DFT results

Sn3Pd5Ca in Cmcm was studied in r²SCAN, where its real part of the dielectric constant at a wavelength of 633 nm equals -8.2 and its ε_2 at 633 nm equals 17.
Within r2SCAN+rVV10, C14H12ClNO3 in P-1 is found to have an EFG tensor eigenvalue V_zz for N of 4.78 ×10²¹ V/m², an EFG asymmetry (N) of 0.85, a magnitude of the N quadrupole coupling constant of 2.36 MHz, a max. NQR freq. (N) of 2.28 MHz, an EFG tensor eigenvalue V_zz for Cl of 34.6 ×10²¹ V/m² and an EFG asymmetry (Cl) of 0.12.
Within r2SCAN+rVV10, In4SnSe4 in Pa-3 is found to have a shear modulus μ of 15.8 GPa, a tensile modulus of 40.3 GPa, a Poisson ratio (ν) of 0.28, a density of 5.70 g/cm3, a bulk modulus under hydrostatic loading of 30.0 GPa and a universal anisotropy of 0.52.
Rh2NiTe4 in Fd-3m was studied in r²SCAN, where its λ_dip (reflectance) equals 520 nm and its R at the reflectance dip equals 48 %.
Within r²SCAN, PdLiH in P4/mmm is found to have a ⟨ε_2^inter⟩ (800–2500 nm) of 0.20.
YHo2K3O6 in C2/m was studied in r2SCAN shifted to the HSE06 gap, where its refractive index n for 589 nm light polarised normal to (001) equals 1.78, its refractive index at 589 nm for light polarized along a equals 1.85 and its refractive index n_b at 589 nm equals 1.85.
Within r²SCAN, CuRhNiBa in R3m is found to have a reflectivity for light of wavelength 450 nm of 54 %, a reflectivity for light of wavelength 550 nm of 55 %, a reflectivity for light of wavelength 633 nm of 55 % and a reflectivity for light of wavelength 650 nm of 56 %.
Within r²SCAN, ZnCu4Rh in C2/m is found to have a Cu–Zn nearest-neighbor distance of 2.53 Å, a nearest-neighbour spacing d(Cu–Cu) of 2.54 Å and a Rh–Zn nearest-neighbor distance of 2.55 Å.
Within r²SCAN, Ga5Cu2Mg4 in P2/m is found to have a nearest-neighbour spacing d(Cu–Cu) of 2.50 Å, a Cu–Ga nearest-neighbor distance of 2.51 Å, a nearest-neighbour spacing d(Ga–Ga) of 2.67 Å and a Mg–Cu nearest-neighbor distance of 2.72 Å.
ZrY2S5 in Cmcm was studied in r2SCAN+rVV10, where its m_h* along c equals 0.31 m_e, its m_h* along b equals 1.4 m_e and its a-axis hole effective mass equals 7.1 m_e.
Within r2SCAN+rVV10 shifted to the HSE06 gap, InPbKCl6 in P-31c is found to have a RI (long-wavelength limit) of 1.79, an ε_∞ of 3.19, a n(589 nm) of 1.82, a Δn (long-wavelength limit) of 0.048, a birefringence at 589 nm of 0.053 and an Abbe value of 29.
Within r2SCAN+rVV10 shifted to the HSE06 gap, ScY2Rb3Te6 in C2/m is found to have a RI (long-wavelength limit) of 2.47, an ε_∞ of 6.09, a n(589 nm) of 2.76, a Δn (long-wavelength limit) of 0.158, a birefringence at 589 nm of 0.290 and an optical absorption edge at 1 μm⁻¹ (direct transitions only) of 2.67 eV.
K2Ni2HfSe4 in P-1 was studied in r²SCAN, where its density of states effective mass for electrons equals 0.82 m_e, its effective DOS N_c (T = 300 K) equals 1.9e+19 cm^-3, its E(next same-spin CB) − E(lowest CB) equals 0.19 eV, its hole effective mass equals 0.74 m_e, its hole DOS effective mass equals 2.5 m_e and its valence-band effective DOS at 300 K equals 1e+20 cm^-3.
Within r²SCAN, GdSrLiS3 in C2/m is found to have a hole effective mass along a direction 18° from [101] of 0.73 m_e, a hole effective mass along a direction 20° from [10−1] of 2.6 m_e and a m_h* along b of 5.0 m_e.
Within HSE, diyttrium triselenide in C2/m is found to have a computed lowest direct bandgap of 2.50 eV, a computed electronic band gap E_g with SOC included of 1.84 eV and a computed smallest direct gap including spin–orbit coupling (SOC) of 2.47 eV.
KHSi2O5 in Pnma was studied in r²SCAN, where its elastic constant C11 equals 79.8 GPa, its elastic constant C12 equals 36.0 GPa, its elastic constant C13 equals 24.1 GPa, its elastic constant C22 equals 68.3 GPa, its elastic constant C23 equals 11.3 GPa and its elastic constant C33 equals 63.7 GPa.